Calculated properties

Formula; System; Method; Remark; Result
clean Si(001)-(2×1) with a top layer of Ge; "reaction SiH2Cl2(g) → SiH2Cl* + Cl* (dissociative adsorption; the two halves go to facing atoms of two dimer rows) at whichever two nearby dimer atoms give the lowest path (bare Ge and bare Ge), surface supercell of 2.36 nm²"; rev-vdW-DF2//r²SCAN+rVV10; not checked against measurements; "adsorption energy before reaction (negative if bound) -0.45 eV; reaction energy (from the separated reactants to the product) -0.98 eV; reaction energy (from the separated reactants to the product, at the best site found) -1.36 eV"
α-cristobalite SiO₂(101) with 4.9 × 10¹⁴ F atoms per cm²; ligand transfer F* + Zn(CH3)2 → CH3* + ZnF(CH3), which hands CH3 to a top Si atom (originally bonded to 3 O and 1 F), cell area 1.63 nm²; RPBE//r²SCAN+rVV10; not checked against measurements; "adsorption energy before reaction (negative if bound) 0.28 eV; reaction energy (from the separated reactants to the separated products) 0.22 eV; reaction energy (from the separated reactants to the adsorbed products, before desorption) 0.34 eV; desorption energy of the gaseous product -0.12 eV"
(111) face of silicon capped with chlorine atoms; "reaction GeH4(g) + Cl* → H* + GeH3Cl(g) (exchange with a surface group; the two bonds swap partners) at a surface Si atom, surface supercell of 1.15 nm²"; HSE06-D3(BJ)//r²SCAN+rVV10; not checked against measurements; "adsorption energy before reaction (negative if bound) -0.19 eV; reaction energy (from the separated reactants to the separated products) 0.24 eV; reaction energy (from the separated reactants to the adsorbed products, before desorption) -0.08 eV; desorption energy of the gaseous product 0.33 eV"
clean (101̄0)-oriented AlN surface; "reaction Ga(C2H5)3(g) → Ga(C2H5)2* + C2H5* (dissociative adsorption; Ga(C2H5)2 goes to the N atom and C2H5 to the Al atom) at two bonded surface atoms (bare Al and bare N), surface supercell of 1.23 nm²"; RPBE//r²SCAN+rVV10; not checked against measurements; "adsorption energy before reaction (negative if bound) -0.52 eV; reaction energy (from the separated reactants to the product) -1.04 eV"
fluorinated bixbyite In₂O₃(111) with 3.4 F/nm²; ligand transfer F* + SiCl4 → Cl* + SiFCl3, which hands Cl to a top In atom (originally bonded to 3 O and 3 F), cell area 1.78 nm²; ωB97M-V//r²SCAN+rVV10; not checked against measurements; "adsorption energy before reaction (negative if bound) -0.52 eV; reaction energy (from the separated reactants to the separated products) -0.95 eV; reaction energy (from the separated reactants to the adsorbed products, before desorption) -1.54 eV; desorption energy of the gaseous product 0.59 eV"
H-covered GaN(0001)-2×2 with N adatoms; "reaction GeH4(g) + H* → GeH3* + H2(g) (exchange with a surface group; the molecule's H atom bonds to the surface group's H atom, and the rest of the molecule stays on the surface) at a surface N adatom, 1.05 nm² cell"; ωB97M-V//r²SCAN+rVV10; not checked against measurements; "adsorption energy before reaction (negative if bound) -0.36 eV; reaction energy (from the separated reactants to the separated products) 0.06 eV; reaction energy (from the separated reactants to the adsorbed products, before desorption) -0.04 eV; desorption energy of the gaseous product 0.10 eV"
hydroxylated ZrO₂ (monoclinic) (1̄11), 4.5 bridging OH/nm^2; "reaction O-HfCl3* + H2O → O-HfCl2(OH)* + HCl (co-reactant's ligand exchange; following O-H* + HfCl4 → O-HfCl3* + HCl; the grafted Hf is bonded to two O and one OH of the surface), surface supercell of 1.33 nm²"; rev-vdW-DF2//r²SCAN+rVV10; not checked against measurements; "adsorption energy before reaction (negative if bound) -1.25 eV; reaction energy (from the separated reactants to the separated products) 0.41 eV; reaction energy (from the separated reactants to the separated products, at the best site found) 0.08 eV"
clean Si0.75Ge0.25(001)-2×1; reaction SiH2Cl2(g) → SiHCl2* + H* (dissociative adsorption) at the two atoms of one dimer (bare Si and bare Si), 2.41 nm² cell; HSE06-D3(BJ)//r²SCAN+rVV10; "not checked against measurements; one random arrangement of the alloy"; "adsorption energy before reaction (negative if bound) -0.61 eV; reaction energy (from the separated reactants to the product) -2.46 eV"